Pt2O3 (space group Cmmm) by DFT-r2SCAN → worst-axis ρ$_{0λ}$ 67.7 ×10⁻¹⁶ Ω m²